Computed values

We ran r2SCAN on a Ga atom (bonded to 5 O; 3.78 Å from the defect) at an O vacancy holding two H (charge +2; as one H on metal and a hydroxyl; the missing O was bonded to 3 Ga; nearest metals Ga at 1.8 Å, Ga at 1.9 Å, Ga at 2.2 Å, Ga at 2.8 Å and Ga at 2.9 Å) in a-Ga<sub>2</sub>O<sub>3</sub> (remark: not checked against measurements; a learned potential made the glass; without the cell's charged background, about 0.2 eV higher per unit of positive charge; with the core hole its sign may differ) and found that its initial-state gallium 1s core-electron binding energy minus its mean value in the film without defects is 0.24 eV and its initial-state Ga 1s core-level binding energy shift relative to the same atom in the defect-free structure is 0.11 eV.
We ran r2SCAN on a Ga atom (bonded to 4 O; to 5 O without the defect; 2.42 Å from the defect) at an O vacancy holding one H (charge -1; as H on metal; the missing O was bonded to 1 In and 3 Ga; nearest metals Ga at 1.8 Å, Ga at 2.2 Å, In at 2.2 Å, Ga at 2.4 Å and Ga at 3.0 Å) in amorphous mixed oxide of indium, gallium and zinc in the atomic proportions 1:3:2 (remark: not checked against measurements; a learned potential made the glass; metals trap two of the electrons, and in HSE06 such forms are almost never as stable as charge +1; includes a lasting rearrangement of the glass; without the cell's charged background, about 0.2 eV higher per unit of positive charge; with the core hole its sign may differ) and found that its initial-state gallium 1s core-electron binding energy minus its mean value in the film without defects is 0.24 eV and its initial-state Ga 1s core-level binding energy shift relative to the same atom in the defect-free structure is 0.05 eV.
We ran r2SCAN on a Ga atom (bonded to 4 O; to 5 O without the defect; 2.52 Å from the defect) at interstitial H (charge -1; as a hydroxyl; nearest metals Zn at 2.5 Å, Ga at 2.5 Å, Zn at 2.5 Å, In at 2.6 Å and In at 2.8 Å) in amorphous mixed oxide of indium, gallium and zinc in the atomic proportions 3:1:1 (remark: not checked against measurements; a learned potential made the glass; it may ionize in a larger cell; metals trap two of the electrons, and in HSE06 such forms are almost never as stable as charge +1; includes a lasting rearrangement of the glass; without the cell's charged background, about 0.2 eV higher per unit of positive charge; with the core hole its sign may differ) and found that its initial-state gallium 1s core-electron binding energy minus its mean value in the film without defects is 0.20 eV and its initial-state Ga 1s core-level binding energy shift relative to the same atom in the defect-free structure is 0.14 eV.
When a Ga atom (bonded to 4 O; 3.45 Å from the defect) at interstitial H (charge +1; as a hydroxyl; nearest metals Zn at 2.4 Å, Zn at 2.5 Å, In at 2.7 Å, Ga at 2.7 Å and Zn at 2.8 Å) in InGaZnO<sub>4</sub> quenched into the amorphous state at 3 K ps⁻¹ is calculated with r2SCAN (remark: not checked against measurements; a learned potential made the glass; includes a lasting rearrangement of the glass; without the cell's charged background, about 0.2 eV higher per unit of positive charge; with the core hole its sign may differ), the initial-state gallium 1s core-electron binding energy minus its mean value in the film without defects is -0.11 eV and the initial-state Ga 1s core-level binding energy shift relative to the same atom in the defect-free structure is -0.05 eV.